silicon (Si), Va_Si-Te_Si complex, charge -1, spin 1/2, about Cs symmetry, nucleus: Si with 4 Si at 2.36 Å, 4.0 Å from the atom with the most spin, mean of 2 alike / HSE06 hybrid DFT / net spin within the atom's Voronoi cell: 0.014 electrons / PAW-sphere s spin population of the atom: 0.001 electrons / net p-electron spin within the atom's projector augmented-wave sphere: 0.005 electrons
m-hafnium oxide, N_O-Mg_Hf complex, charge +2, spin 1/2, on the O site with 3 Hf at a mean 2.08 Å, about C1 symmetry, nucleus: Hf with 7 O at 2.04 to 2.25 Å, 3.06 Å from the atom with the most spin / r²SCAN on HSE06 geometries / net spin within the atom's Voronoi cell: 0.012 electrons